Calculated properties

* Co₂Ni₃As₂ (Ibam, #72): DFT-PBEsol volume 11.4 Å³/atom
* Fe4Pt5Ni (P4/mmm): DFT-r2SCAN volume 13.8 Å³/atom
* CaZrNbVO₈ (I-4m2, #119): DFT-r2SCAN volume 13.3 Å³/atom
* Pt₄Ag (C2/m, #12): EAM (force field) volume 15.1 Å³/atom
* Cu₂ZnZrSe₄ (I-42m, #121): DFT-PBEsol volume 22.6 Å³/atom
* Ta₂NbC₃ (Cmcm, #63): MACE-MPA-0 (machine-learned potential) volume 11.3 Å³/atom
* Ru3Co2Ni2 (R-3m): DFT-PBEsol volume 11.8 Å³/atom
* Cd4HgSeTe4 (Imm2): PET-MAD-S 1.6 (machine-learned potential) volume 34.0 Å³/atom
* MgScGa (F-43m, #216): DFT-PBEsol volume 21.9 Å³/atom
* V6MoSi (Pm-3): OFR2 volume 13.3 Å³/atom
* Cd₃Zn₂Se₃TeS (Cm, #8): PET-OMat-S (machine-learned potential) volume 27.6 Å³/atom
* MgCdZn₂Se₄ (Cm, #8): PET-OMat-S+D3(BJ) (machine-learned potential) volume 24.9 Å³/atom